Calculated properties

r²SCAN gives BaIn2Ge2 (space group Pnma, #62) a formation energy of -0.44 eV per atom. r2SCAN+rVV10 gives YAlCrS4 (space group I-4, #82) a formation energy of -1.50 eV per atom. r2SCAN+rVV10 predicts that thallium bismuth selenide (TlBiSe2) (space group P-3m1, #164) has a formation energy of -0.42 eV per atom. HSE predicts that Sr2Ge3O8 (space group C2/m, #12) has a formation energy of -2.17 eV per atom. r²SCAN predicts that Sc6OsTe2 (space group P-62m, #189) has a formation energy of -0.78 eV per atom. r²SCAN predicts that LaOs2Al2B (space group P4/mmm) has a formation energy of -0.59 eV per atom. r2SCAN+D3 gives Zr2CuH2 (space group I4/mmm) a formation energy of -0.41 eV per atom. r2SCAN+rVV10 predicts that Cu2HgBr4 (space group I-42m) has a formation energy of -0.40 eV per atom. r2SCAN+rVV10 predicts that Rb2CuBr6 (space group C2/c, #15) has a formation energy of -0.99 eV per atom. vdW-DF-cx predicts that tin monoselenide (SnSe) (space group P-3m1, #164) has a formation energy of -0.33 eV per atom. In experiments on SnSe (Pnma), the formation enthalpy is -88.7 kJ/mol (298.15 K). r²SCAN gives SrAl2ThO6 (space group Pmma, #51) a formation energy of -3.55 eV per atom. r²SCAN gives Li2SrMg(PO4)2 (space group P-3, #147) a formation energy of -2.86 eV per atom.